Computed values

According to r2SCAN+U, LuCrO3 [Pnma] has a largest altermagnetic splitting of 0.12 eV, a mean altermagnetic splitting of 0.022 eV and a lead of the best altermagnetic order over the best other of 1.2 meV per magnetic atom.
According to r²SCAN, Mn4 S3 Se1 [Imm2] has a largest altermagnetic splitting of 0.89 eV, a mean altermagnetic splitting of 0.193 eV and a lead of the best altermagnetic order over the best other of 55.7 meV per magnetic atom.
At the r2SCAN+U level, FeVO₄·H₂O [C2/c] shows a largest altermagnetic splitting of 0.40 eV, a mean altermagnetic splitting of 0.073 eV and a lead of the best altermagnetic order over the best other of 2.1 meV per magnetic atom.
At the r2SCAN+U level, Ca1 F7 Na1 Ni2 [Imma] shows a largest altermagnetic splitting of 0.13 eV, a mean altermagnetic splitting of 0.028 eV and a lead of the best altermagnetic order over the best other of 0.3 meV per magnetic atom.
At the r2SCAN+U level, CaFeVO5 [C2/c] shows a largest altermagnetic splitting of 0.16 eV, a mean altermagnetic splitting of 0.027 eV and a lead of the best altermagnetic order over the best other of 0.9 meV per magnetic atom.
At the r²SCAN level, Fe1 H1 Na2 O3 [Cc] shows a largest altermagnetic splitting of 0.16 eV, a mean altermagnetic splitting of 0.037 eV and a lead of the best altermagnetic order over the best other of 1.0 meV per magnetic atom.
According to r2SCAN+rVV10, Mn3 S2 Se1 [P6̄2m] has a largest altermagnetic splitting of 0.95 eV, a mean altermagnetic splitting of 0.197 eV and a lead of the best altermagnetic order over the best other of 38.1 meV per magnetic atom.
At the r2SCAN+U level, Hf1 Mg4 Mn2 O8 [I4/mmm] shows a largest altermagnetic splitting of 0.30 eV, a mean altermagnetic splitting of 0.057 eV and a lead of the best altermagnetic order over the best other of 16.5 meV per magnetic atom.
According to r²SCAN, Cu1 I1 Mn1 Te1 [I2₁2₁2₁] has a largest altermagnetic splitting of 0.35 eV, a mean altermagnetic splitting of 0.067 eV and a lead of the best altermagnetic order over the best other of 8.7 meV per magnetic atom.